Simulation summary

When a neutral Ge atom interacting with a neutral I atom in vacuum (lowest electronic state found, relative to the separated-atom limit) is calculated with scalar-relativistic Hartree-Fock (remark: not checked against measurements), the interaction energy (2.2 Å apart) is -0.820 eV.

When an isolated system of two neutral titanium atoms (lowest electronic state found, relative to the separated-atom limit) is calculated with scalar-relativistic MP2 (remark: not checked against measurements), the interaction energy (0.25 Å apart) is 5775.3 eV, the interaction energy (0.3 Å apart) is 3765.5 eV, the interaction energy (0.35 Å apart) is 2532.1 eV, the interaction energy (0.4 Å apart) is 1759.6 eV, the interaction energy (0.45 Å apart) is 1267.4 eV and the interaction energy (0.5 Å apart) is 942.6 eV.

We ran scalar-relativistic MP2 on a neutral As atom interacting with a neutral Os atom in vacuum (lowest electronic state found, relative to the separated-atom limit) (remark: not checked against measurements) and found that its interaction energy (0.6 Å apart) is 1551.9 eV, its interaction energy (0.7 Å apart) is 858.1 eV, its interaction energy (0.8 Å apart) is 505.6 eV and its interaction energy (0.9 Å apart) is 310.0 eV.

We ran scalar-relativistic Hartree-Fock on an isolated pair of neutral Ni and Re atoms (lowest electronic state found, relative to the separate atoms) (remark: not checked against measurements; lacks spin-orbit coupling, which matters here) and found that its interaction energy (1 Å apart) is 143.9 eV, its interaction energy (1.1 Å apart) is 89.03 eV, its interaction energy (1.2 Å apart) is 56.65 eV, its interaction energy (1.3 Å apart) is 37.46 eV, its interaction energy (1.4 Å apart) is 25.67 eV and its interaction energy (1.5 Å apart) is 18.12 eV.

When an isolated pair of neutral Ru and Cd atoms (lowest electronic state found, relative to the separate atoms) is calculated with scalar-relativistic LDA (remark: not checked against measurements), the interaction energy (2.4 Å apart) is -0.905 eV and the interaction energy (2.6 Å apart) is -1.004 eV.

We ran scalar-relativistic PBE0 on a neutral F atom interacting with a neutral Ar atom in vacuum (lowest electronic state found, relative to the separated-atom limit) (remark: not checked against measurements) and found that its interaction energy (1.4 Å apart) is 5.883 eV, its interaction energy (1.5 Å apart) is 3.912 eV, its interaction energy (1.6 Å apart) is 2.531 eV, its interaction energy (1.8 Å apart) is 0.964 eV, its interaction energy (2 Å apart) is 0.313 eV and its interaction energy (2.2 Å apart) is 0.073 eV.

We ran scalar-relativistic MP2 on a neutral Li atom interacting with a neutral Mn atom in vacuum (lowest electronic state found, relative to the separated-atom limit) (remark: not checked against measurements) and found that its interaction energy (0.3 Å apart) is 703.7 eV, its interaction energy (0.35 Å apart) is 477.5 eV, its interaction energy (0.4 Å apart) is 335.9 eV, its interaction energy (0.45 Å apart) is 244.3 eV, its interaction energy (0.5 Å apart) is 182.9 eV and its interaction energy (0.6 Å apart) is 108.4 eV.

When a neutral Ge atom interacting with a neutral Tl atom in vacuum (lowest electronic state found, relative to the separated-atom limit) is calculated with scalar-relativistic CCSD(T) (remark: not checked against measurements; lacks spin-orbit coupling, which matters here), the interaction energy (1.8 Å apart) is 5.081 eV, the interaction energy (2 Å apart) is 1.207 eV, the interaction energy (2.2 Å apart) is -0.766 eV and the interaction energy (2.4 Å apart) is -1.663 eV.

When an isolated pair of neutral O and Nb atoms (lowest electronic state found, relative to the separate atoms) is calculated with scalar-relativistic ωB97M-V (remark: not checked against measurements), the interaction energy (0.45 Å apart) is 909.9 eV, the interaction energy (0.5 Å apart) is 676.9 eV, the interaction energy (0.6 Å apart) is 385.2 eV, the interaction energy (0.7 Å apart) is 216.0 eV, the interaction energy (0.8 Å apart) is 119.0 eV and the interaction energy (0.9 Å apart) is 64.65 eV.

When a neutral S atom interacting with a neutral In atom in vacuum (lowest electronic state found, relative to the separated-atom limit) is calculated with scalar-relativistic Hartree-Fock (remark: not checked against measurements), the interaction energy (0.7 Å apart) is 515.3 eV, the interaction energy (0.8 Å apart) is 308.6 eV, the interaction energy (0.9 Å apart) is 189.5 eV, the interaction energy (1 Å apart) is 120.8 eV, the interaction energy (1.1 Å apart) is 79.40 eV and the interaction energy (1.2 Å apart) is 53.10 eV.

When an isolated system of two neutral zinc atoms (lowest electronic state found, relative to the separated-atom limit) is calculated with scalar-relativistic CCSD(T) (remark: not checked against measurements), the interaction energy (0.7 Å apart) is 456.6 eV, the interaction energy (0.8 Å apart) is 272.7 eV, the interaction energy (1 Å apart) is 102.7 eV, the interaction energy (1.1 Å apart) is 63.08 eV, the interaction energy (1.2 Å apart) is 39.83 eV and the interaction energy (1.3 Å apart) is 25.90 eV.

We ran scalar-relativistic r2SCAN on a neutral N atom interacting with a neutral Sn atom in vacuum (lowest electronic state found, relative to the separated-atom limit) (remark: not checked against measurements) and found that its interaction energy (1.6 Å apart) is -1.078 eV and its interaction energy (1.8 Å apart) is -2.662 eV.

When a neutral Be atom interacting with a neutral As atom in vacuum (lowest electronic state found, relative to the separated-atom limit) is calculated with scalar-relativistic Hartree-Fock (remark: not checked against measurements), the interaction energy (0.35 Å apart) is 776.4 eV, the interaction energy (0.4 Å apart) is 570.1 eV, the interaction energy (0.45 Å apart) is 422.6 eV, the interaction energy (0.5 Å apart) is 313.5 eV, the interaction energy (0.6 Å apart) is 177.0 eV and the interaction energy (0.7 Å apart) is 105.9 eV.

We ran scalar-relativistic CCSD(T) on a neutral Mo atom interacting with a neutral Re atom in vacuum (lowest electronic state found, relative to the separated-atom limit) (remark: not checked against measurements; lacks spin-orbit coupling, which matters here) and found that its interaction energy (1.8 Å apart) is -1.643 eV and its interaction energy (2 Å apart) is -2.641 eV.

We ran scalar-relativistic Hartree-Fock on a neutral Na atom interacting with a neutral Sc atom in vacuum (lowest electronic state found, relative to the separated-atom limit) (remark: not checked against measurements) and found that its interaction energy (2.6 Å apart) is 0.922 eV and its interaction energy (2.8 Å apart) is 0.520 eV.

We ran scalar-relativistic LDA on a neutral Al atom interacting with a neutral Re atom in vacuum (lowest electronic state found, relative to the separated-atom limit) (remark: not checked against measurements; lacks spin-orbit coupling, which matters here) and found that its interaction energy (1.5 Å apart) is 11.11 eV, its interaction energy (1.6 Å apart) is 6.269 eV, its interaction energy (1.8 Å apart) is 0.731 eV, its interaction energy (2 Å apart) is -1.599 eV and its interaction energy (2.2 Å apart) is -2.284 eV.

When an isolated pair of neutral He and F atoms (lowest electronic state found, relative to the separate atoms) is calculated with scalar-relativistic r2SCAN (remark: not checked against measurements), the interaction energy (0.25 Å apart) is 295.8 eV, the interaction energy (0.3 Å apart) is 191.5 eV, the interaction energy (0.35 Å apart) is 127.5 eV, the interaction energy (0.4 Å apart) is 87.05 eV, the interaction energy (0.45 Å apart) is 60.91 eV and the interaction energy (0.5 Å apart) is 43.80 eV.

We ran scalar-relativistic r2SCAN on a neutral Au atom interacting with a neutral Pb atom in vacuum (lowest electronic state found, relative to the separated-atom limit) (remark: not checked against measurements; lacks spin-orbit coupling, which matters here) and found that its interaction energy (2 Å apart) is 1.810 eV, its interaction energy (2.2 Å apart) is -1.418 eV and its interaction energy (2.4 Å apart) is -2.563 eV.

When a neutral Se atom interacting with a neutral Au atom in vacuum (lowest electronic state found, relative to the separated-atom limit) is calculated with scalar-relativistic MP2 (remark: not checked against measurements), the interaction energy (1.1 Å apart) is 136.0 eV, the interaction energy (1.2 Å apart) is 84.25 eV, the interaction energy (1.3 Å apart) is 52.05 eV, the interaction energy (1.4 Å apart) is 31.73 eV, the interaction energy (1.5 Å apart) is 18.76 eV and the interaction energy (1.6 Å apart) is 10.44 eV.

When a neutral Sc atom interacting with a neutral Y atom in vacuum (lowest electronic state found, relative to the separated-atom limit) is calculated with scalar-relativistic ωB97M-V (remark: not checked against measurements), the interaction energy (1.2 Å apart) is 56.82 eV, the interaction energy (1.3 Å apart) is 37.92 eV, the interaction energy (1.4 Å apart) is 25.32 eV, the interaction energy (1.5 Å apart) is 16.82 eV, the interaction energy (1.6 Å apart) is 10.91 eV and the interaction energy (1.8 Å apart) is 4.064 eV.

We ran scalar-relativistic r2SCAN on a neutral Ge atom interacting with a neutral Nb atom in vacuum (lowest electronic state found, relative to the separated-atom limit) (remark: not checked against measurements) and found that its interaction energy (1.3 Å apart) is 40.00 eV, its interaction energy (1.4 Å apart) is 25.28 eV, its interaction energy (1.5 Å apart) is 15.66 eV, its interaction energy (1.6 Å apart) is 9.159 eV, its interaction energy (1.8 Å apart) is 1.706 eV and its interaction energy (2 Å apart) is -1.334 eV.

We ran scalar-relativistic ωB97M-V on a neutral Hf atom interacting with a neutral Au atom in vacuum (lowest electronic state found, relative to the separated-atom limit) (remark: not checked against measurements; lacks spin-orbit coupling, which matters here) and found that its interaction energy (1.1 Å apart) is 184.4 eV, its interaction energy (1.2 Å apart) is 115.7 eV, its interaction energy (1.3 Å apart) is 73.22 eV, its interaction energy (1.4 Å apart) is 46.50 eV, its interaction energy (1.5 Å apart) is 29.27 eV and its interaction energy (1.6 Å apart) is 18.14 eV.

When a neutral Xe atom interacting with a neutral Pb atom in vacuum (lowest electronic state found, relative to the separated-atom limit) is calculated with scalar-relativistic Hartree-Fock (remark: not checked against measurements; lacks spin-orbit coupling, which matters here), the interaction energy (2 Å apart) is 11.51 eV, the interaction energy (2.2 Å apart) is 6.105 eV, the interaction energy (2.4 Å apart) is 3.238 eV, the interaction energy (2.6 Å apart) is 1.708 eV, the interaction energy (2.8 Å apart) is 0.890 eV and the interaction energy (3 Å apart) is 0.457 eV.

When a neutral Mo atom interacting with a neutral Pb atom in vacuum (lowest electronic state found, relative to the separated-atom limit) is calculated with scalar-relativistic MP2 (remark: not checked against measurements; lacks spin-orbit coupling, which matters here), the interaction energy (1.8 Å apart) is 10.44 eV, the interaction energy (2 Å apart) is 3.653 eV, the interaction energy (2.2 Å apart) is 0.795 eV, the interaction energy (2.4 Å apart) is -0.433 eV and the interaction energy (2.6 Å apart) is -1.009 eV.

When a neutral Ar atom interacting with a neutral As atom in vacuum (lowest electronic state found, relative to the separated-atom limit) is calculated with scalar-relativistic PBE0 (remark: not checked against measurements), the interaction energy (0.2 Å apart) is 11013.5 eV, the interaction energy (0.25 Å apart) is 6742.2 eV, the interaction energy (0.3 Å apart) is 4364.5 eV, the interaction energy (0.35 Å apart) is 2981.3 eV, the interaction energy (0.4 Å apart) is 2135.4 eV and the interaction energy (0.45 Å apart) is 1575.0 eV.

We ran scalar-relativistic PBE0 on a neutral Mg atom interacting with a neutral K atom in vacuum (lowest electronic state found, relative to the separated-atom limit) (remark: not checked against measurements) and found that its interaction energy (0.125 Å apart) is 11412.0 eV, its interaction energy (0.15 Å apart) is 8341.9 eV, its interaction energy (0.2 Å apart) is 4828.5 eV, its interaction energy (0.25 Å apart) is 3032.3 eV, its interaction energy (0.3 Å apart) is 2045.8 eV and its interaction energy (0.35 Å apart) is 1468.9 eV.

We ran scalar-relativistic ωB97M-V on a neutral Mg atom interacting with a neutral Br atom in vacuum (lowest electronic state found, relative to the separated-atom limit) (remark: not checked against measurements) and found that its interaction energy (0.5 Å apart) is 868.9 eV, its interaction energy (0.7 Å apart) is 296.6 eV, its interaction energy (0.8 Å apart) is 179.6 eV, its interaction energy (0.9 Å apart) is 114.5 eV, its interaction energy (1 Å apart) is 76.37 eV and its interaction energy (1.1 Å apart) is 52.45 eV.

We ran scalar-relativistic LDA on a neutral He atom interacting with a neutral Mn atom in vacuum (lowest electronic state found, relative to the separated-atom limit) (remark: not checked against measurements) and found that its interaction energy (3.25 Å apart) is 0.002 eV.

When a neutral Zr atom interacting with a neutral Xe atom in vacuum (lowest electronic state found, relative to the separated-atom limit) is calculated with scalar-relativistic PBE0 (remark: not checked against measurements), the interaction energy (2.4 Å apart) is 1.507 eV, the interaction energy (2.6 Å apart) is 0.562 eV, the interaction energy (2.8 Å apart) is 0.154 eV, the interaction energy (3 Å apart) is -0.002 eV and the interaction energy (3.25 Å apart) is -0.055 eV.

When a neutral Ti atom interacting with a neutral Sn atom in vacuum (lowest electronic state found, relative to the separated-atom limit) is calculated with scalar-relativistic MP2 (remark: not checked against measurements), the interaction energy (2 Å apart) is 0.112 eV and the interaction energy (2.4 Å apart) is -2.534 eV.

When a neutral Cr atom interacting with a neutral Sr atom in vacuum (lowest electronic state found, relative to the separated-atom limit) is calculated with scalar-relativistic LDA (remark: not checked against measurements), the interaction energy (0.6 Å apart) is 863.6 eV, the interaction energy (0.7 Å apart) is 513.1 eV, the interaction energy (0.8 Å apart) is 305.3 eV, the interaction energy (0.9 Å apart) is 183.8 eV, the interaction energy (1 Å apart) is 115.7 eV and the interaction energy (1.1 Å apart) is 72.98 eV.

When a neutral Sn atom interacting with a neutral Pb atom in vacuum (lowest electronic state found, relative to the separated-atom limit) is calculated with scalar-relativistic LDA (remark: not checked against measurements), the interaction energy (0.4 Å apart) is 8849.5 eV, the interaction energy (0.45 Å apart) is 6205.6 eV, the interaction energy (0.5 Å apart) is 4507.1 eV, the interaction energy (0.6 Å apart) is 2540.3 eV, the interaction energy (0.7 Å apart) is 1474.3 eV and the interaction energy (0.8 Å apart) is 886.3 eV.